At the r2SCAN level, Ca2Mn2Ni5F18 (P-1) shows a max. atomic spin moment m_s of 4.610 μ_B. According to SevenNet-0 (machine-learned potential), CaCdZnSb2 (P3m1) (+2% (0001) biaxial strain) has a V/N of 28.2 Å3/atom.